DFT results

Within DFT-PBEsol, PtCaGe (P21/c, no. 14) is found to have a mean density of states in a window of roughly ±0.4 eV centred on EF of 0.300 states/eV per atom, a G_VRH of 30.12 GPa, a Hill-averaged Young's modulus of 78.80 GPa, a Poisson's ratio (Voigt–Reuss–Hill average) of 0.308, a longitudinal sound velocity vl (polycrystalline) of 3.585 km/s and a polycrystalline transverse sound velocity of 1.888 km/s.

A nanosheet of GaIn3Se3S was studied in hybrid DFT (HSE06), where its cell parameter a equals 3.930 Å, its lattice parameter b equals 13.61 Å and its thickness between the outermost atoms equals 5.437 Å.

Chromium-site vanadium in Ag2Cr2SbS6 (C2/m, no. 12) (1 in every 6 substituted) was studied in DFT (r2SCAN), where its total spin moment per cell equals 14 Bohr magnetons and its maximum local spin moment equals 2.764 Bohr magnetons.

Within DFT (LDA), the TiCuGe(010) surface (Pnma, no. 62) (d_slab = 9.5 Å) (remark: doubtful: it includes the strain energy of another functional's geometry) is found to have a surface energy of 2.16 J m⁻².

the Ca2SiO4(001) surface (C2/c, no. 15) (d_slab = 5.9 Å) was studied in DFT (r2SCAN), where its valence band maximum below the vacuum level equals 6.66 eV.

A neutral silver-site vacancy (V_Ag) in CuAgYMg (F-43m, no. 216) (supercell size: 32 atoms) was studied in r2SCAN+SOC, where its mean density of states in a window of roughly ±0.4 eV centred on EF equals 0.637 states/eV per atom.

Oxygen-site sulfur (S_O) (2-fold site) in H8CdCuO4Cl4 (P-1, no. 2) (1 in every 8 substituted) was studied in HLE16, where its total spin moment per cell equals 2.001 Bohr magnetons and its maximum local spin moment equals 0.467 Bohr magnetons.

GaIn2AlSe2S2 (Cm, no. 8) was studied in DFT (LDA) (remark: doubtful: it relaxed to a cell whose proportions differ from the given one's by over 8%), where its direction-averaged hole mass mh (harmonic mean) equals 0.309 m0.

the pyrite-type GeN2(110) surface (Pa-3, no. 205) (d_slab = 5.0 Å) was studied in MS-B86bl, where its surface energy equals 2.17 J m⁻².

Within PBEsol+DMFT, a neutral aluminum antisite on the iron site (Al_Fe) in AlFeF6 (P-31c, no. 163) (supercell size: 48 atoms) is found to have a largest long-lived d-shell local moment in the paramagnetic state of 4.815 Bohr magnetons and a largest equal-time local magnetic moment of any d shell of 4.832 Bohr magnetons.

Gallium-site germanium (Ge_Ga) in rock-salt GaTe (1 in every 27 substituted) was studied in PET-MAD-S 1.6 (machine-learned potential), where its substitution energy E_sub equals 0.50 eV.

the SnCuPdSc(110) surface (F-43m, no. 216) (d_slab = 9.1 Å) was studied in BLYP, where its calculated band gap equals 0.00 eV.

Gallium-site lead (Pb_Ga) (site 3 of 3) in AlGaSb2 (Pmm2, no. 25) (1 in every 6 substituted) was studied in DFT (r2SCAN), where its cell parameter a equals 4.416 Å, its lattice parameter b equals 4.403 Å, its c lattice constant equals 18.63 Å, its average nearest-neighbor distance at the 4-coordinate dopant site equals 2.935 Å and its volumetric strain based on volume per atom equals 3.473 %.

Aluminum-site mercury (Hg_Al) in AlNi4La2P3 (P-4m2, no. 115) (1 in every 4 substituted) was studied in DFT (r2SCAN), where its mean density of states in a window of roughly ±0.4 eV centred on EF equals 0.552 states/eV per atom.

Antimony-site arsenic (As_Sb) in CuSbSe (P213, no. 198) (1 in every 8 substituted) was studied in DFT (LDA) (remark: doubtful: it includes the strain energy of another functional's geometry), where its substitution energy E_sub equals 0.15 eV.

Within r2SCAN+D3(BJ)-ATM, aluminum-site palladium (Pd_Al) in chalcopyrite AlCuSe2 (I-42d, no. 122) (1 in every 10 substituted) (remark: doubtful: the moment doesn't fit the electron count, so bands are partly filled on this k-mesh) is found to have a total spin moment per cell of 1.254 Bohr magnetons and a maximum local spin moment of 0.447 Bohr magnetons.